When YIn2Te2S2 [Cm] is calculated with r2SCAN, the average distance from the Y site to its 3 nearest neighbors is 2.730 angstrom.